First-principles data

Calculations on Bi₃I₂O₄Tl (Amm2, orthorhombic) with r2SCAN+rVV10 yield a density of 8.46 g/cm³, an energy above competing phases of 22 meV/atom and a cohesive energy of 3.58 eV/atom.

Calculations on Cu₃Te₂ (R3̄m, rhombohedral) with rev-vdW-DF2 yield a density of 7.48 g/cm³, an energy above competing phases of 19 meV/atom and a states at Fermi level of 0.49 per eV per atom.

With DFT-r2SCAN, we obtain for BiEu₂Pt (Cmcm, orthorhombic) a density of 10.01 g/cm³, an energy above competing phases of 166 meV/atom, a cohesive energy of 4.01 eV/atom and a states at Fermi level of 0.87 per eV per atom.

With r2SCAN+U, we obtain for sodium tetrachloroferrate(III) (NaFeCl₄) (P2₁2₁2₁, orthorhombic) a density of 2.32 g/cm³ and an energy above competing phases of -1 meV/atom.

Calculations on As₂EuSr (P6̄2m, hexagonal) with r2SCAN+rVV10 yield a density of 5.53 g/cm³, an energy above competing phases of 9 meV/atom, a cohesive energy of 3.94 eV/atom and a states at Fermi level of 0.72 per eV per atom.

Calculations on Br₃Li₆N (Fm3̄m, cubic) with r2SCAN+rVV10 yield a density of 2.78 g/cm³, an energy above competing phases of 60 meV/atom and a cohesive energy of 3.08 eV/atom.

With r2SCAN+rVV10, we obtain for Ca₃N₃V (Cmcm, orthorhombic) a density of 3.23 g/cm³, an energy above competing phases of -34 meV/atom and a cohesive energy of 5.02 eV/atom.

Calculations on HgS₂Ta (P6₃/mmc, hexagonal) with DFT-r2SCAN yield a density of 8.19 g/cm³, a cohesive energy of 4.47 eV/atom and a states at Fermi level of 0.54 per eV per atom.

Calculations on Hg₂Pd₆PtTl (Cmmm, orthorhombic) with DFT-r2SCAN yield a density of 14.38 g/cm³, an energy above competing phases of 31 meV/atom, a cohesive energy of 3.50 eV/atom and a states at Fermi level of 0.68 per eV per atom.

With DFT-PBE, we obtain for ThS (Fm-3m) a density of 9.39 g/cm³, an energy above competing phases of -213 meV/atom, a cohesive energy of 6.53 eV/atom and a states at Fermi level of 0.68 per eV per atom. In experiments on it, the density is 9.5 g/cm³ (cubic, 293 K) and the cohesive energy is 6.55 eV per atom (heat of atomization).

With DFT-r2SCAN, we obtain for AsLi₃Se₄ (P4̄3m, cubic) a density of 3.57 g/cm³ and a cohesive energy of 3.00 eV/atom.

Calculations on Ni₂Re₂W (Cmcm, orthorhombic) with r2SCAN+rVV10 yield a density of 17.07 g/cm³, an energy above competing phases of 96 meV/atom, a cohesive energy of 6.84 eV/atom and a states at Fermi level of 0.82 per eV per atom.

Calculations on TlCrF4 (P4/mbm) with r2SCAN+U yield a density of 6.18 g/cm³ and an energy above competing phases of 10 meV/atom.

With DFT-r2SCAN, we obtain for NaScTe₂ (P3̄m1, trigonal) a density of 4.78 g/cm³, an energy above competing phases of 84 meV/atom and a cohesive energy of 3.74 eV/atom.

With r2SCAN+D4, we obtain for C₅H₂NBrCl₄ (P1, triclinic) a density of 2.04 g/cm³ and an energy above competing phases of 222 meV/atom.

Calculations on Mn₂Si (P3̄m1, trigonal) with DFT-PBE yield a density of 6.81 g/cm³, an energy above competing phases of 33 meV/atom, a cohesive energy of 4.44 eV/atom and a states at Fermi level of 0.73 per eV per atom. Experiment gives Mn2Si (phase not stated) a density of 6.2 g/cm³ (288 K).